* TbMn2B2 (space group I4/mmm): r²SCAN (remark: not the ground state) density of states within about 0.2 eV of the Fermi level 1.302 states/eV per atom, spin polarisation near the Fermi level -70.94 %, largest spin moment on one atom 6.019 μB
* MgZr3N (space group Pmmm), -3.6% biaxial strain in the (100) plane, other dimensions held: r2SCAN+SOC density of states within about 0.2 eV of the Fermi level 0.486 states/eV per atom, energy relative to the unstrained cell 45.99 meV/atom, mean in-plane stress, positive in tension -11.70 GPa
* W2PtPd3 (space group Pmm2): HISS density of states within about 0.2 eV of the Fermi level 0.370 states/eV per atom
* TiPtCu4 (space group F-43m), +4.5% shear strain between [110] and [001]: r2SCAN+SOC density of states within about 0.2 eV of the Fermi level 0.332 states/eV per atom, energy relative to the unstrained cell 5.704 meV/atom, shear stress 3.314 GPa
* SnGe3C2 (space group P3m1), at 5 GPa: HSE06 density of states within about 0.2 eV of the Fermi level 0.124 states/eV per atom
* Hf2RhPt3 (space group P4mm): PBEsol density of states within about 0.2 eV of the Fermi level 0.845 states/eV per atom, elastic constant C11 228.7 GPa, elastic constant C12 233.7 GPa, elastic constant C13 174.0 GPa, elastic constant C33 272.5 GPa, elastic constant C44 65.02 GPa
* Nb5W (space group Cmmm): WC density of states within about 0.2 eV of the Fermi level 1.273 states/eV per atom
* BaPd2Sn2 (space group C2/m), +0.8% uniaxial strain along [100]: PBEsol density of states within about 0.2 eV of the Fermi level 0.551 states/eV per atom, energy relative to the unstrained cell 0.179 meV/atom, uniaxial stress, positive in tension 0.381 GPa
* Li5AuCu4 (space group Cmmm): PBEsol density of states within about 0.2 eV of the Fermi level 0.302 states/eV per atom
* Y2C (space group P6_3/mmc): LDA density of states within about 0.2 eV of the Fermi level 1.034 states/eV per atom
* LaNiGa (space group P-6m2): HSE06 density of states within about 0.2 eV of the Fermi level 0.606 states/eV per atom, mean Fermi velocity 5.529 10⁵ m/s
* Zr2AgAuZn2 (space group P-6m2), at 7.5 GPa: WC density of states within about 0.2 eV of the Fermi level 0.512 states/eV per atom